DFT results

SrRh4As3 (P4/mmm)
functional: r2SCAN meta-GGA
C11: 218 GPa
C12: 106 GPa
C13: 72.8 GPa
C33: 110 GPa
C44: 36.8 GPa
C66: 96.8 GPa

K2CoWO2(PO4)2 (P41212)
functional: r2SCAN+U
C11: 119 GPa
C12: 53.5 GPa
C13: 51.5 GPa
C33: 145 GPa
C44: 46.5 GPa
C66: 47.4 GPa

WRh2Ir (Ama2)
functional: r2SCAN meta-GGA
C44: 182 GPa
C55: 148 GPa
C66: 145 GPa

YbBi2O4I (P4/mmm)
functional: r2SCAN meta-GGA
C11: 168 GPa
C12: 83.8 GPa
C13: 33.9 GPa
C33: 86.3 GPa
C44: 29.0 GPa
C66: 83.3 GPa

Cu2Mn3Sn(PO4)6 (P1)
functional: r2SCAN+U
C24: 6.8 GPa
C25: -1.0 GPa
C26: 28.9 GPa
C34: 6.3 GPa
C35: -12.2 GPa
C36: 15.1 GPa

RhPd2Pt2 (C2/m)
functional: r2SCAN meta-GGA
C11: 325 GPa
C12: 188 GPa
C13: 146 GPa
C22: 282 GPa
C23: 194 GPa
C33: 327 GPa

Mg2Ru7O18 (P-1)
functional: r2SCAN meta-GGA
C45: 14.8 GPa
C46: -10.2 GPa
C56: 11.0 GPa

CuNbO3 (C2/m)
functional: r2SCAN meta-GGA
C46: -6.6 GPa